Computed values

When a neutral tin vacancy in WSn3S4Se4 (R3m, rhombohedral) (48 atoms per supercell, pure elements as reference) is calculated with DFT (r2SCAN), the E_form is 2.19 eV.

When Ti3FeAl3Si2 (P-62m) is calculated with MACE-MPA-0 (machine-learned potential), the formation energy per atom is -0.56 eV per atom.

When Ti2Mn2Ir2ZnAl (P-4m2, tetragonal) is calculated with DFT (r2SCAN) (remark: doubtful), the density of states within about 0.4 eV of the Fermi energy is 0.726 states/eV per atom, the spin polarization near the Fermi level is -26.90 % and the largest on-site spin moment is 3.659 Bohr magnetons.

We ran DFT-PBEsol on Ti2Al (I4/mmm) and found that its density of states within about 0.4 eV of the Fermi energy is 0.912 states/eV per atom.